Compound & Space group & Case & Functional & Density of states within about 0.2 eV of the Fermi level [states/eV per atom] \\
\hline
Hf3ZrTi2N6 & C2/m & (100) surface, 14.1 Å film & DFT-r2SCAN & 0.406 \\
NiCo2Si6(100) surface & Immm & 3.8 Å slab & DFT-PBEsol & 0.518 \\